Calculated properties

r2SCAN ΔSCF on r2SCAN+rVV10 geometries run on bare Cu(111), surface Cu atom (bonded to 9 Cu, and to C of the adsorbate; 0.1 Å above the adsorbate-free surface's top heavy atom) beside intact adsorbed (1,3-cyclohexadiene)(methylcyclopentadienyl)iridium, coverage 0.67 per nm² (remark: its lab check passed, but had no case like this; partly dissociated, with a bond stretched by over 18%) finished: core-level Cu 2p3/2 binding energy (from the Fermi level, calibrated to one measured line) = 932.69 eV, core-level Cu 2p3/2 binding-energy shift (relative to the substrate's own line) = -0.12 eV, initial-state part of the Cu 2p3/2 shift (relative to the substrate's own line) = -0.23 eV, final-state (screening) part of the Cu 2p3/2 shift (relative to the substrate's own line) = 0.11 eV